Computed values

Within r2SCAN+rVV10, ZrO2:(Y,Ta) in the polar Pca2₁ phase, on 6.25% and 6.25% of cation sites respectively ((001) film at +2% biaxial strain, one quasi-random Zr28Y2Ta2O64 cell, uniform polarization reversal with oxygen crossing the cation planes, through Pbcm) (remark: this method missed its lab check; real films switch at far lower fields) is found to have an intrinsic coercive field from the maximum slope of the switching path, forward of 13.6 MV/cm and a homogeneous-switching coercive field from the path's steepest slope, backward of 13.7 MV/cm.

Within r2SCAN+rVV10, the reaction Si-N + H2S → Si-SH + H-N of one molecule with one Si-N bond in hydrogenated amorphous silicon nitride (SiN:H) with 20% H (modelled as Si44N62H26) (at one 1.77 Å bond picked as typical, with the attacked Si bonded to 1 H and 3 N, and the leaving N to 3 Si at angles of 106° and 126° to the bond) (remark: the glass is a bond-switching model; other bonds change too) is found to have a zero-point contribution to the energy of reaction (referenced to the isolated molecule and pristine glass) of 0.20 eV.